Computed values

YTiAu6 (space group P1), ordered P1 structure with 67% unlike-atom pairs
functional: DFT-r2SCAN
density: 14.90 g/cm³
mean distance to the nearest neighbour: 2.824 Å
lattice constant a: 6.942 Å
lattice constant b: 7.826 Å
lattice constant c: 9.221 Å

LuSe2 (space group C2/m)
functional: DFT-r2SCAN
density: 6.854 g/cm³
mean distance to the nearest neighbour: 2.651 Å
lattice constant a: 14.59 Å
lattice constant b: 4.057 Å
lattice constant c: 5.535 Å
β of the conventional cell: 99.91 °

bcc rhodium
functional: DFT-r2SCAN
density: 11.96 g/cm³
mean distance to the nearest neighbour: 2.648 Å
lattice constant a: 3.058 Å
shortest distance from Rh to another atom: 2.648 Å
experimental value: Rh (Fm-3m): density = 12.44 g/cm³ (298 K)

NiRu6Al (space group P4/mmm)
functional: DFT-r2SCAN
density: 10.85 g/cm³
mean distance to the nearest neighbour: 2.607 Å
lattice constant a: 3.688 Å
lattice constant c: 7.788 Å
mean distance from the Ru site to its 12 nearest neighbours: 2.657 Å

BeCd6Te7 (space group R3)
functional: DFT-PBEsol
density: 5.882 g/cm³
mean distance to the nearest neighbour: 2.669 Å
lattice constant a: 11.85 Å
lattice constant c: 10.99 Å
mean distance from the Cd site to its 4 nearest neighbours: 2.798 Å

WHfS2Se2 (space group P3m1)
functional: r2SCAN+rVV10
density: 7.458 g/cm³
mean distance to the nearest neighbour: 2.540 Å
lattice constant a: 3.498 Å
lattice constant c: 12.28 Å
mean distance from the Hf site to its 6 nearest neighbours: 2.513 Å

Pt2Co3In3 (space group P-62m)
functional: DFT-r2SCAN
density: 11.18 g/cm³
mean distance to the nearest neighbour: 2.561 Å
lattice constant a: 6.295 Å
lattice constant c: 3.946 Å
mean distance from the Pt site to its 9 nearest neighbours: 2.741 Å

Sr3Li2Zn2Sb4 (space group P-3m1)
functional: DFT-PBEsol
density: 5.031 g/cm³
mean distance to the nearest neighbour: 2.888 Å
lattice constant a: 4.631 Å
lattice constant c: 15.89 Å
mean distance from the Li site to its 3 nearest neighbours: 2.674 Å

ordered MgIn1.5Ga0.5O4 (space group R-3m)
functional: DFT-r2SCAN
density: 5.737 g/cm³
mean distance to the nearest neighbour: 2.042 Å
lattice constant a: 6.257 Å
lattice constant c: 15.13 Å
mean distance from the In site to its 6 nearest neighbours: 2.171 Å

VRu2Zn (space group Fm-3m)
functional: DFT-r2SCAN
density: 9.983 g/cm³
mean distance to the nearest neighbour: 2.581 Å
lattice constant a: 5.962 Å
mean distance from the V site to its 8 nearest neighbours: 2.581 Å

VS2 (space group Pa-3)
functional: r2SCAN+D3(BJ)
density: 3.792 g/cm³
mean distance to the nearest neighbour: 2.243 Å
lattice constant a: 5.863 Å
shortest distance from V to another atom: 2.475 Å

ordered ScSb0.5As0.25P0.25 (space group P-3m1)
functional: DFT-r2SCAN
density: 4.879 g/cm³
mean distance to the nearest neighbour: 2.774 Å
lattice constant a: 3.959 Å
lattice constant c: 13.27 Å
mean distance from the Sc site to its first shell of neighbours: 2.791 Å

HgAsP (space group I212121)
functional: DFT-r2SCAN
density: 6.982 g/cm³
mean distance to the nearest neighbour: 2.427 Å
lattice constant a: 4.672 Å
lattice constant b: 7.629 Å
lattice constant c: 8.180 Å
mean distance from the Hg site to its 4 nearest neighbours: 2.702 Å

Li2MgSnSe4 (space group I-4)
functional: DFT-HSE06
density: 3.807 g/cm³
mean distance to the nearest neighbour: 2.547 Å
lattice constant a: 5.974 Å
lattice constant c: 11.56 Å
mean distance from the Se site to its 4 nearest neighbours: 2.559 Å
experimental value: Li2MgSnSe4 (orthorhombic): density = 3.867 g/cm³ (calculated from X-ray cell)

Au2CuBiO4 (space group P1)
functional: DFT-PBEsol
density: 9.536 g/cm³
mean distance to the nearest neighbour: 1.937 Å
lattice constant a: 4.393 Å
lattice constant b: 5.761 Å
lattice constant c: 6.000 Å
mean distance from the Bi site to its 4 nearest neighbours: 2.288 Å

Ir3Co5 (space group Pmm2)
functional: DFT-PBEsol
density: 15.35 g/cm³
mean distance to the nearest neighbour: 2.487 Å
lattice constant a: 2.613 Å
lattice constant b: 8.203 Å
lattice constant c: 4.398 Å
mean distance from the Ir site to its 12 nearest neighbours: 2.567 Å

Na2LaScTe4 (space group P2/m)
functional: DFT-PBEsol
density: 4.965 g/cm³
mean distance to the nearest neighbour: 3.051 Å
lattice constant a: 7.613 Å
lattice constant b: 4.382 Å
lattice constant c: 7.838 Å
β of the conventional cell: 108.8 °

Ag6BiPO8 (space group R3)
functional: DFT-r2SCAN
density: 7.153 g/cm³
mean distance to the nearest neighbour: 1.975 Å
lattice constant a: 8.778 Å
lattice constant c: 10.60 Å
mean distance from the P site to its 4 nearest neighbours: 1.556 Å

SrBa2Te3 (space group P-3m1)
functional: DFT-HSE06
density: 4.970 g/cm³
mean distance to the nearest neighbour: 3.444 Å
lattice constant a: 4.895 Å
lattice constant c: 12.00 Å
mean distance from the Ba site to its 6 nearest neighbours: 3.499 Å

Sc5Ni (space group P63/mmc)
functional: DFT-PBEsol
density: 3.692 g/cm³
mean distance to the nearest neighbour: 2.713 Å
lattice constant a: 6.078 Å
lattice constant c: 7.972 Å
mean distance from the Sc site to its first shell of neighbours: 3.228 Å

MnZnS2 (space group P3m1), ferromagnetic (10-10) planes stacked antiferromagnetically
functional: DFT-r2SCAN
density: 3.729 g/cm³
mean distance to the nearest neighbour: 2.349 Å

CrZrNbN3 (space group I4mm)
functional: DFT-PBEsol
density: 7.333 g/cm³
mean distance to the nearest neighbour: 2.068 Å
lattice constant a: 3.112 Å
lattice constant c: 13.01 Å
mean distance from the Zr site to its 6 nearest neighbours: 2.202 Å

Cu3Ag (space group Pmm2)
functional: DFT-r2SCAN
density: 9.512 g/cm³
mean distance to the nearest neighbour: 2.569 Å
lattice constant a: 2.683 Å
lattice constant b: 4.265 Å
lattice constant c: 4.555 Å
mean distance from the Cu site to its 12 nearest neighbours: 2.638 Å

V2InN (space group P63/mmc)
functional: DFT-PBEsol
density: 7.495 g/cm³
mean distance to the nearest neighbour: 2.215 Å
lattice constant a: 2.990 Å
lattice constant c: 13.20 Å
mean distance from the V site to its 3 nearest neighbours: 1.994 Å